Q: What does CHGNet 0.3.0 (machine-learned potential) give for trigonal MoPbF6 [P312, No. 149]?
A: The volume is 17.9 Å³/atom.

Q: What does DFT-PBEsol give for tetragonal Cd5OSe4 [I-4m2, No. 119]?
A: The volume is 25.2 Å³/atom.